Relaxed structures from a DFT study of perovskite SrZrO3 with 2 Er for Zr and 1 O vacancy in 8 formula units; lowest arrangement found, stress-free

They can include metastable forms, forms that only their symmetry keeps from distorting, and reference structures, such as a clean host or a free molecule. Many lattices were held, and may come from another functional. Learned potentials proposed many of the starting structures, and made any amorphous part.

A crystal, started in the perovskite structure (2 Er, 23 O, 8 Sr and 6 Zr atoms), loosely relaxed in PBEsol with the lattice free:
39
Lattice="8.2076 -0.0327 -0.0022 -0.0328 8.2531 0.0117 -0.0022 0.0117 8.2345" pbc="T T T"
O 6.323 6.558 0.019
O 5.593 1.888 0.067
O 2.48 2.484 0.051
Sr 0.103 3.958 0.052
Sr 4.332 4.103 0.105
Sr 0.143 8.078 0.099
O 0.031 1.8 1.698
O 2.319 8.233 1.708
O 6.466 4.137 1.752
O 4.088 5.892 1.839
Zr 2.099 2.066 2.048
Zr 2.018 6.184 2.038
Zr 6.153 2.059 2.08
Zr 6.16 6.188 2.067
O 5.912 -0.009 2.356
O 1.746 4.135 2.375
O -0.014 6.521 2.367
O 4.134 2.389 2.519
Sr 3.988 0 4.014
Sr 3.885 4.369 4.028
Sr 8.111 0.069 4.053
O 1.936 1.592 4.074
O 6.623 2.272 4.092
Sr 8.098 4.296 4.114
O 5.915 5.828 4.112
O 2.353 6.412 4.09
O 1.839 4.148 5.751
O -0.025 6.546 5.871
O 5.616 8.211 5.88
Er 1.969 2.012 6.218
Er 6.294 2.008 6.235
Zr 2.045 6.185 6.184
Zr 6.116 6.199 6.177
O 6.418 4.163 6.528
O 4.081 5.781 6.465
O 2.5 8.18 6.471
O 0.026 1.663 6.712
O 1.637 5.944 8.236
Sr 4.203 8.102 8.244

A crystal, started in the perovskite structure (2 Er, 23 O, 8 Sr and 6 Zr atoms), loosely relaxed in PBEsol with the lattice free:
39
Lattice="8.2182 0.0144 0.0443 0.0144 8.2614 -0.0007 0.0443 -0.0006 8.2539" pbc="T T T"
Sr 0.324 4.221 0.018
O 5.871 1.738 0.053
Sr 4.124 4.098 0.114
O 6.561 4.099 1.515
O 0.083 6.594 1.76
O 2.659 8.132 1.892
O 8.027 1.336 1.997
Er 6.204 6.073 2.025
Er 1.998 1.989 2.105
Zr 6.231 2.266 2.059
Zr 2.101 6.162 2.082
O 1.553 4.129 2.345
O 4.101 5.593 2.319
O 4.24 2.183 2.456
O 6.455 2.494 4.149
Sr 8.237 8.188 4.11
Sr 3.801 0.073 4.165
O 1.794 1.636 4.245
O 6.486 6.131 4.182
O 1.849 6.507 4.167
Sr 4.197 4.076 4.272
Sr 0.12 4.231 4.354
O 2.268 4.159 5.848
O 6.555 0.106 5.963
O 4.124 1.832 5.953
O 4.121 6.609 5.962
Zr 2.032 2.093 6.223
Zr 6.194 2.116 6.22
Zr 2.095 6.228 6.227
Zr 6.156 6.276 6.235
O 5.789 4.22 6.424
O 8.219 2.496 6.532
O 8.242 5.968 6.516
O 1.842 0.015 6.592
Sr 3.994 0.092 8.068
O 2.354 2.41 8.238
O 2.376 5.817 8.248
Sr 8.075 8.24 8.175
O 5.928 6.785 8.253

A crystal, started in the perovskite structure (2 Er, 23 O, 8 Sr and 6 Zr atoms), loosely relaxed in PBEsol with the lattice free:
39
Lattice="8.2561 0.0444 0.0022 0.0444 8.2581 -0.0086 0.0022 -0.0086 8.2126" pbc="T T T"
Sr 4.254 0.232 0.025
O 6.378 1.769 0.001
O 1.705 2.356 0.032
O 2.388 5.767 0.013
Sr 0.185 0.289 0.103
Sr 0.167 4.256 0.1
Sr 4.374 4.285 0.113
O 0.144 6.574 1.535
O 2.436 0.082 1.738
O 6.565 4.14 1.74
O 4.138 2.466 1.79
Zr 2.116 6.246 2.036
Zr 2.089 2.119 2.055
Zr 6.203 2.142 2.066
Er 6.31 6.285 2.074
O 0.025 1.772 2.291
O 5.871 0.148 2.428
O 1.779 4.16 2.405
O 4.148 5.915 2.387
Sr 8.135 0.076 4.04
Sr 3.947 3.988 3.981
O 1.821 6.722 4.04
Sr 4.033 8.194 3.985
O 2.411 1.875 4.121
O 5.991 2.545 4.123
Sr 8.18 3.999 4.112
O 7.001 6.134 4.271
O 4.21 5.885 5.578
O 5.921 0.053 5.838
O 8.233 1.82 5.876
O 1.608 4.128 5.881
Er 2.228 6.193 6.109
Zr 6.055 6.225 6.07
Zr 2.061 2.117 6.184
Zr 6.205 2.142 6.163
O 4.125 2.422 6.477
O 6.583 4.234 6.482
O 2.184 0.071 6.595
O 5.929 6.52 8.081

A crystal, started in the perovskite structure (2 Er, 23 O, 8 Sr and 6 Zr atoms), loosely relaxed in PBEsol with the lattice free:
39
Lattice="8.266 0.005 -0.0234 0.005 8.2449 -0.034 -0.0235 -0.034 8.2279" pbc="T T T"
O 1.758 5.838 -0.029
Sr 0.032 8.06 0.045
Sr 0.13 3.963 0.144
O 5.908 0.041 1.719
O 0.039 1.73 1.68
O 2.56 8.232 1.697
O 4.195 5.661 1.758
Zr 6.231 2.072 1.949
Er 6.33 6.136 1.941
Zr 2.089 2 1.989
Zr 2.157 6.176 1.984
O 6.758 4.025 2.164
O 4.154 2.301 2.288
O 1.797 4.057 2.26
O 0.19 6.638 2.281
Sr 4.235 0.091 3.798
Sr 4.054 4.189 3.906
O 1.726 1.757 4.012
O 6.451 1.829 4.035
Sr 0.061 3.827 4.033
O 2.634 6.403 4.008
Sr 8.177 0.018 4.087
O 6.252 6.431 4.169
O 2.196 4.047 5.747
O 4.062 1.622 5.857
O 5.733 4.147 5.866
Zr 2.009 1.982 6.071
Zr 6.168 2.089 6.099
Er 2.212 6.211 6.12
Zr 6.021 6.211 6.181
O 1.405 -0.025 6.26
O 8.185 2.483 6.258
O 6.485 0.006 6.396
O 4.176 6.477 6.74
O 6.932 5.897 7.95
O 2.318 2.236 8.134
O 5.811 2.31 8.139
Sr 4.013 4.099 8.092
Sr 4.196 0.275 8.162

A crystal, started in the perovskite structure (Er2Sr8Zr6O23), relaxed in PBEsol with the lattice free:
{"group": "Pm", "cell": {"a": 8.243, "b": 8.196, "c": 8.258, "beta": 90.68}, "sites": [["Er", "2c", 0.756, 0.2344, 0.7539], ["O", "1a", 0.193, 0, 0.7191], ["O", "1a", 0.2758, 0, 0.2904], ["O", "1a", 0.6998, 0, 0.2175], ["O", "1a", 0.79, 0, 0.8272], ["O", "1b", 0.2202, 0.5, 0.2062], ["O", "1b", 0.3134, 0.5, 0.7681], ["O", "1b", 0.7979, 0.5, 0.2859], ["O", "2c", 0.0066, 0.3162, 0.7728], ["O", "2c", 0.2189, 0.2903, 0.493], ["O", "2c", 0.2816, 0.2101, 0.996], ["O", "2c", 0.4953, 0.2095, 0.7078], ["O", "2c", 0.497, 0.2903, 0.2783], ["O", "2c", 0.7153, 0.3127, 0.0023], ["O", "2c", 0.7857, 0.2146, 0.4923], ["O", "2c", 0.9997, 0.2099, 0.2113], ["Sr", "1a", 0.0099, 0, 0.4695], ["Sr", "1a", 0.0338, 0, 0.9945], ["Sr", "1a", 0.5063, 0, 0.9802], ["Sr", "1a", 0.5163, 0, 0.4816], ["Sr", "1b", 0.0013, 0.5, 0.5079], ["Sr", "1b", 0.4619, 0.5, 0.4957], ["Sr", "1b", 0.4814, 0.5, 0.0242], ["Sr", "1b", 0.9786, 0.5, 0.014], ["Zr", "2c", 0.2483, 0.2491, 0.2452], ["Zr", "2c", 0.2493, 0.2519, 0.7454], ["Zr", "2c", 0.7483, 0.2525, 0.2457]]}

A crystal, started in the perovskite structure (Er2Sr8Zr6O23), relaxed in r2SCAN+rVV10 with the lattice free:
{"group": "Pm", "cell": {"a": 8.263, "b": 8.212, "c": 8.281, "beta": 90.59}, "sites": [["Er", "2c", 0.7559, 0.2353, 0.7537], ["O", "1a", 0.1948, 0, 0.72], ["O", "1a", 0.2757, 0, 0.2889], ["O", "1a", 0.7016, 0, 0.2177], ["O", "1a", 0.7897, 0, 0.8231], ["O", "1b", 0.2203, 0.5, 0.2082], ["O", "1b", 0.3117, 0.5, 0.7681], ["O", "1b", 0.7963, 0.5, 0.2848], ["O", "2c", 0.0065, 0.315, 0.7734], ["O", "2c", 0.2184, 0.2882, 0.4932], ["O", "2c", 0.2819, 0.2116, 0.9962], ["O", "2c", 0.4954, 0.2119, 0.7074], ["O", "2c", 0.497, 0.289, 0.2786], ["O", "2c", 0.7149, 0.3113, 0.0021], ["O", "2c", 0.7858, 0.2174, 0.4924], ["O", "2c", 0.9997, 0.2111, 0.2112], ["Sr", "1a", 0.0097, 0, 0.4716], ["Sr", "1a", 0.0318, 0, 0.9942], ["Sr", "1a", 0.5067, 0, 0.9811], ["Sr", "1a", 0.515, 0, 0.4824], ["Sr", "1b", 0.0009, 0.5, 0.5064], ["Sr", "1b", 0.4651, 0.5, 0.4965], ["Sr", "1b", 0.481, 0.5, 0.0235], ["Sr", "1b", 0.9802, 0.5, 0.014], ["Zr", "2c", 0.2483, 0.249, 0.2455], ["Zr", "2c", 0.2492, 0.2521, 0.7455], ["Zr", "2c", 0.7484, 0.2526, 0.2456]]}

A crystal, started in the perovskite structure (Er2Sr8Zr6O23), relaxed in LDA with the lattice free:
{"group": "Pm", "cell": {"a": 8.172, "b": 8.119, "c": 8.189, "beta": 90.74}, "sites": [["Er", "2c", 0.7559, 0.235, 0.7538], ["O", "1a", 0.1913, 0, 0.7184], ["O", "1a", 0.2763, 0, 0.2931], ["O", "1a", 0.6975, 0, 0.2174], ["O", "1a", 0.7897, 0, 0.8285], ["O", "1b", 0.2191, 0.5, 0.204], ["O", "1b", 0.3149, 0.5, 0.7693], ["O", "1b", 0.8002, 0.5, 0.2853], ["O", "2c", 0.0064, 0.3174, 0.7741], ["O", "2c", 0.2176, 0.2923, 0.4932], ["O", "2c", 0.2833, 0.2085, 0.996], ["O", "2c", 0.4954, 0.2087, 0.7056], ["O", "2c", 0.4971, 0.2919, 0.2799], ["O", "2c", 0.7137, 0.3135, 0.0019], ["O", "2c", 0.7876, 0.2141, 0.4923], ["O", "2c", 0.9996, 0.2083, 0.2097], ["Sr", "1a", 0.0105, 0, 0.4686], ["Sr", "1a", 0.035, 0, 0.9934], ["Sr", "1a", 0.5075, 0, 0.9784], ["Sr", "1a", 0.518, 0, 0.4808], ["Sr", "1b", 0.4619, 0.5, 0.4976], ["Sr", "1b", 0.4803, 0.5, 0.0252], ["Sr", "1b", 0.9772, 0.5, 0.0148], ["Sr", "1b", 0.9996, 0.5, 0.5097], ["Zr", "2c", 0.2483, 0.2492, 0.2455], ["Zr", "2c", 0.2492, 0.2519, 0.7455], ["Zr", "2c", 0.7483, 0.2525, 0.2454]]}
